First-principles data

r2SCAN molecular dynamics predicts that one impact of a neutral 25 eV Ar atom on Cl-Si(100)(2×1) with one Si-Cl bond on each dimer atom (incident along the normal, aimed at a point 0.1 Å from the highest Si atom, on a line that passes 0.75 Å from Cl 1.9 Å above the top and 0.10 Å from Si at the top, slab at 0 K, depths below the host's highest atom, negative above it) (remark: one trajectory, not a mean) has a kinetic energy of the impinging particle at a simulation time of 41.7 fs of 5.11 eV, a kinetic energy of the impinging particle at a simulation time of 59.5 fs of 0.84 eV, a kinetic energy of the impinging particle at a simulation time of 137.3 fs of 0.29 eV, a kinetic energy of the impinging particle at a simulation time of 179.3 fs of 0.11 eV, a kinetic energy of the impinging particle at a simulation time of 221.3 fs of 0.33 eV and a kinetic energy of the impinging particle at a simulation time of 305.3 fs of 0.46 eV.